With r²SCAN, we obtain for silver (#225) (sheared along [1-10] on (110), cell otherwise free to relax) an interatomic distance of the Ag-Ag neighbours stretched most by the load at 0% strain in shear of 2.903 Å, an interatomic distance of the Ag-Ag neighbours stretched most by the load at 1.4% strain in shear of 2.914 Å, an interatomic distance of the Ag-Ag neighbours stretched most by the load at 3.5% strain in shear of 2.932 Å, an interatomic distance of the Ag-Ag neighbours stretched most by the load at 7% strain in shear of 2.964 Å, an interatomic distance of the Ag-Ag neighbours stretched most by the load at 10.5% strain in shear of 3.000 Å and an interatomic distance of the Ag-Ag neighbours stretched most by the load at 12.2% strain in shear of 3.019 Å.